First-principles data

Task: estimate the r²SCAN result for Na₂BeGeCl₆ (R3).
Answer: 1D RMS atomic displacement (Ge, 0 K) 5.3 pm and 1D RMS atomic displacement (Ge, 300 K) 15.6 pm

Q: What does r²SCAN give for BaSe2 (C2/c)?
A: The 1D RMS atomic displacement (Se, 0 K) is 5.0 pm, the 1D RMS atomic displacement (Se, 300 K) is 13.4 pm, the 1D RMS atomic displacement (Ba, 0 K) is 4.2 pm and the 1D RMS atomic displacement (Ba, 300 K) is 12.5 pm.

Q: What does r²SCAN give for ordered ZnTe₀.₇₅Se₀.₂₅ (P4̄3m)?
A: The 1D RMS atomic displacement (Zn, 0 K) is 4.9 pm, the 1D RMS atomic displacement (Zn, 300 K) is 11.9 pm, the 1D RMS atomic displacement (Se, 0 K) is 4.3 pm, the 1D RMS atomic displacement (Se, 300 K) is 10.1 pm, the 1D RMS atomic displacement (Te, 0 K) is 3.9 pm and the 1D RMS atomic displacement (Te, 300 K) is 10.1 pm.

Q: What does r²SCAN give for LiSr3TaO6 (R-3c)?
A: The 1D RMS atomic displacement (Ta, 0 K) is 2.8 pm and the 1D RMS atomic displacement (Ta, 300 K) is 6.4 pm.

Q: What does r²SCAN give for ScAlCO (P63mc)?
A: The 1D RMS atomic displacement (Sc, 0 K) is 4.0 pm and the 1D RMS atomic displacement (Sc, 300 K) is 6.1 pm.

Task: estimate the r²SCAN result for ZnSnSbP (Cc).
Answer: 1D RMS atomic displacement (P, 0 K) 5.0 pm, 1D RMS atomic displacement (P, 300 K) 9.5 pm, 1D RMS atomic displacement (Zn, 0 K) 4.8 pm, 1D RMS atomic displacement (Zn, 300 K) 11.1 pm, 1D RMS atomic displacement (Sn, 0 K) 3.9 pm and 1D RMS atomic displacement (Sn, 300 K) 9.8 pm

Task: estimate the r²SCAN result for ordered Hg₀.₁₂₅Cd₀.₈₇₅Te (F4̄3m).
Answer: 1D RMS atomic displacement (Cd, 0 K) 4.9 pm, 1D RMS atomic displacement (Cd, 300 K) 15.3 pm, 1D RMS atomic displacement (Te, 0 K) 4.3 pm, 1D RMS atomic displacement (Te, 300 K) 13.2 pm, 1D RMS atomic displacement (Hg, 0 K) 4.7 pm and 1D RMS atomic displacement (Hg, 300 K) 18.2 pm

Task: estimate the r²SCAN result for double perovskite strontium yttrium niobate.
Answer: 1D RMS atomic displacement (Nb, 0 K) 3.1 pm and 1D RMS atomic displacement (Nb, 300 K) 5.7 pm